Formula, Space group, Case, Method, Remark, Result
zinc-blende HfC, -, "neutral native Hf interstitial, supercell size: 32 atoms", DFT (PBE), -, calculated electronic gap between occupied and empty levels 0.000 eV
tetragonal LiInO2, -, "Ni atom occupying a Li lattice site, doped with 25% nickel and biaxially strained by +1.2% in the (001) plane", HSE06 hybrid DFT, "doubtful: the moment doesn't fit the electron count, so bands are partly filled on this k-mesh", calculated electronic gap between occupied and empty levels 0.000 eV; total magnetic moment per cell 1.111 μB; largest atomic spin magnetic moment 1.094 μB
InAlN2, "Cm, No. 8", "neutral vacancy on the In sublattice (site 3 of 3), supercell size: 36 atoms", HSE06+D4, -, calculated electronic gap between occupied and empty levels 0.285 eV; total magnetic moment per cell 3 μB; largest atomic spin magnetic moment 0.666 μB
MnHg2S3, "I-4m2, No. 119", "Tl atom occupying a Hg lattice site, site fraction 1/8", DFT (PBEsol), -, calculated electronic gap between occupied and empty levels 0.000 eV
TaNbP2, "Pc, No. 7", "Si atom occupying a P lattice site (site 2 of 2), dopant: Si, 12.5%", DFT (PBEsol), -, calculated electronic gap between occupied and empty levels 0.000 eV
Ge5Si7, "Cm, No. 8", "neutral interstitial Cu atom, supercell size: 24 atoms", GFN1-xTB (tight binding), -, calculated electronic gap between occupied and empty levels 0.000 eV
Bi2ZrWO8, "C2, No. 5", "neutral vacancy on the O sublattice (site 1 of 4), supercell size: 24 atoms", HSE06@PBE, -, calculated electronic gap between occupied and empty levels 1.624 eV
GeSe2, "Fdd2, No. 43", "Sb atom occupying a Ge lattice site (site 1 of 2), dopant: Sb, 16.7%", PBE0, -, calculated electronic gap between occupied and empty levels 1.548 eV; total magnetic moment per cell 1 μB; largest atomic spin magnetic moment 0.236 μB
Ge, -, "C on a lattice site, site fraction 1/32", HSE06 hybrid DFT, -, calculated electronic gap between occupied and empty levels 0.169 eV
SnSi7, "P-43m, No. 215", "neutral vacancy on the Si sublattice (next to 3 Si and 1 Sn), supercell size: 32 atoms", GFN1-xTB (tight binding), -, calculated electronic gap between occupied and empty levels 0.000 eV
Cd2Hg3ZnTe6, "P3m1, No. 156", "neutral Cd-on-Hg antisite (site 2 of 3), supercell size: 36 atoms", HSEsol, -, calculated electronic gap between occupied and empty levels 0.455 eV
In2AsSb, "P-4m2, No. 115", "neutral In-on-Sb antisite, supercell size: 32 atoms", DFT (PBE), -, calculated electronic gap between occupied and empty levels 0.000 eV